Computed values

Task: estimate the r2SCAN result for the (Ge<sub>Si</sub> + C<sub>i</sub>) complex in Si (elemental silicon) (spin-polarized, total moment 1 μB at charge state +1 and 0 μB at charge state 0) (remark: such barriers missed their lab check, and real ones can be far lower).
Answer: height of the crossing point above the initial-state minimum in the configuration coordinate diagram, electron capture at q = +1 1.01 eV, Marcus electron-capture barrier, q = +1 0.96 eV and Marcus barrier height for hole trapping at the defect with charge 0 0.01 eV

Task: estimate the DD-r²SCAN result for the (C<sub>O</sub> + H<sub>i</sub>) complex in monoclinic gallia (on O bonded to 3 Ga at 1.91 Å on average, magnetization 1 μB per cell at charge 0 and 0 μB per cell at charge -1) (remark: one charge is never the lowest (negative U); the host also self-traps holes; from an extrapolated curve; such barriers missed their lab check, and real ones can be far lower).
Answer: classical hole trapping barrier from configuration-coordinate potential energy curves, defect charge -1 before capture 1.08 eV

Task: estimate the HISS result for Ti on Al's site next to interstitial H in wurtzite AlN (space group P63mc) (net spin 0 μB at charge +2 and 1 μB at charge +1, in a metastable form at charge +1) (remark: one charge is never the lowest (negative U); the pair isn't bound at some charges; such barriers missed their lab check, and real ones can be far lower).
Answer: height of the crossing point above the initial-state minimum in the configuration coordinate diagram, electron capture at q = +2 1.84 eV, Marcus electron-capture barrier, q = +2 1.59 eV, classical hole trapping barrier from configuration-coordinate potential energy curves, defect charge +1 before capture 1.44 eV and Marcus barrier height for hole trapping at the defect with charge +1 1.26 eV

Q: What does HISS give for a Pb<sub>Zr</sub> center in baddeleyite (zirconium oxide) (spin-polarized, total moment 0 μB at charge state 0 and 1 μB at charge state -1) (remark: one charge is never the lowest (negative U); such barriers missed their lab check, and real ones can be far lower)?
A: The height of the crossing point above the initial-state minimum in the configuration coordinate diagram, electron capture at q = 0 is 0.21 eV and the Marcus electron-capture barrier, q = 0 is 0.18 eV.

Task: estimate the DD-r²SCAN result for an Ag<sub>Si</sub> center in 3C-carborundum (space group #216) (spin-polarized, total moment 2 μB at charge state +1 and 3 μB at charge state 0) (remark: such barriers missed their lab check, and real ones can be far lower).
Answer: classical hole trapping barrier from configuration-coordinate potential energy curves, defect charge 0 before capture 0.13 eV and Marcus barrier height for hole trapping at the defect with charge 0 0.11 eV

Task: estimate the r2SCAN result for an Ag<sub>Si</sub> center in quartz (silicon dioxide) (space group #154) (spin-polarized, total moment 1 μB at charge state 0 and 0 μB at charge state -1) (remark: a lower electronic state was found; from an extrapolated curve; such barriers missed their lab check, and real ones can be far lower).
Answer: classical hole trapping barrier from configuration-coordinate potential energy curves, defect charge -1 before capture 0.32 eV

Q: What does HISS give for a N<sub>O</sub> center in ferroelectric orthorhombic hafnium dioxide (on O bonded to 3 Hf at 2.10 Å on average, magnetization 1 μB per cell at charge +4 and 0 μB per cell at charge +3) (remark: it has rearranged away from the named sites; one charge is never the lowest (negative U); such barriers missed their lab check, and real ones can be far lower)?
A: The classical hole trapping barrier from configuration-coordinate potential energy curves, defect charge +3 before capture is 0.00 eV and the Marcus barrier height for hole trapping at the defect with charge +3 is 0.00 eV.

Task: estimate the HSE06 result for a N<sub>i</sub> center in alpha-aluminium oxide (spin-polarized, total moment 0 μB at charge state +3 and 1 μB at charge state +2) (remark: the same atoms are lower as another defect; the carrier changes its orbital on the way; such barriers missed their lab check, and real ones can be far lower).
Answer: classical hole trapping barrier from configuration-coordinate potential energy curves, defect charge +2 before capture 0.21 eV

Task: estimate the HISS result for a C<sub>O</sub> center in hexagonal lanthanum(III) oxide (space group #164) (spin-polarized, total moment 1 μB at charge state -1 and 0 μB at charge state -2) (remark: such barriers missed their lab check, and real ones can be far lower).
Answer: height of the crossing point above the initial-state minimum in the configuration coordinate diagram, electron capture at q = -1 0.19 eV and Marcus electron-capture barrier, q = -1 0.19 eV

Task: estimate the HISS result for the (Mg<sub>Zn</sub> + N<sub>O</sub>) complex in monoclinic InGaZnO<sub>4</sub> (indium gallium zinc oxide) (space group #10) (cation-ordered structure, O site coordinated by 2 Ga + 2 Zn, average distance 1.99 Å, total magnetic moment 1 μB for q = +2 and 0 μB for q = +1, metastable configuration for q = +1) (remark: one charge is never the lowest (negative U); the pair isn't bound at some charges; such barriers missed their lab check, and real ones can be far lower).
Answer: height of the crossing point above the initial-state minimum in the configuration coordinate diagram, electron capture at q = +2 0.05 eV, Marcus electron-capture barrier, q = +2 0.05 eV, classical hole trapping barrier from configuration-coordinate potential energy curves, defect charge +1 before capture 0.09 eV and Marcus barrier height for hole trapping at the defect with charge +1 0.07 eV

Q: What does HSE06 give for Be on Ga's site next to a vacancy of N in wurtzite GaN (space group P63mc) (net spin 0 μB at charge +2 and 1 μB at charge +1) (remark: one charge is never the lowest (negative U); from an extrapolated curve; such barriers missed their lab check, and real ones can be far lower)?
A: The height of the crossing point above the initial-state minimum in the configuration coordinate diagram, electron capture at q = +2 is 0.29 eV.

Q: What does HISS give for N on O's site next to a vacancy of In in bixbyite In2O3 (space group Ia-3) (on the In site with 6 O neighbours at a mean 2.19 Å, net spin 0 μB at charge +2 and 1 μB at charge +1) (remark: it has rearranged away from the named sites; one charge is never the lowest (negative U); the host also self-traps holes; such barriers missed their lab check, and real ones can be far lower)?
A: The classical hole trapping barrier from configuration-coordinate potential energy curves, defect charge +1 before capture is 0.24 eV.

Task: estimate the r2SCAN result for a Sb<sub>Zn</sub> center in ZnO (zinc(II) oxide) (spin magnetic moments of 0 and 1 μB in charge states +3 and +2, respectively, metastable in charge state +3) (remark: one charge is never the lowest (negative U); from an extrapolated curve; such barriers missed their lab check, and real ones can be far lower).
Answer: height of the crossing point above the initial-state minimum in the configuration coordinate diagram, electron capture at q = +3 0.06 eV, Marcus electron-capture barrier, q = +3 0.03 eV and Marcus barrier height for hole trapping at the defect with charge +2 0.08 eV

Task: estimate the DD-r²SCAN result for Zn on Y's site in cubic Y2O3 (space group Ia-3) (on the Y site with 6 O neighbours at a mean 2.28 Å, net spin 1 μB at charge 0 and 0 μB at charge -1) (remark: the same atoms are lower as another defect; the host also self-traps holes; from an extrapolated curve; such barriers missed their lab check, and real ones can be far lower).
Answer: classical hole trapping barrier from configuration-coordinate potential energy curves, defect charge -1 before capture 0.11 eV